{"compound": "reduced-density amorphous InGaZnO₄ (ρ = 5.53 g cm⁻³)", "system": "O atom (bonded to 2 In and 1 Zn; 3.71 Å from the defect) at interstitial H (charge -1; as H on metal; nearest metals Zn at 1.8 Å, In at 1.9 Å, Zn at 2.5 Å, Ga at 2.8 Å and In at 3.1 Å)", "method": "DFT (r2SCAN)", "remark": "not checked against measurements; a learned potential made the glass; usually not the lowest form at this charge; without the cell's charged background, about 0.2 eV higher per unit of positive charge; with the core hole its sign may differ", "initial-state O 1s binding-energy shift (relative to its element's mean in the defect-free film) [eV]": -0.32, "initial-state O 1s binding-energy shift (relative to the same atom without the defect) [eV]": -0.05}